Calculated properties

r2SCAN meta-GGA predicts that SiO$_{2}$/HfO$_{2}$ (amorphous, oxide dipole layer with Ba/Te = 75/25) (remark: a learned potential made the glass) has a threshold shift of -1.06 V, an added thickness of 3.23 Å and an energy per cation from its crystalline oxide of -1.33 eV.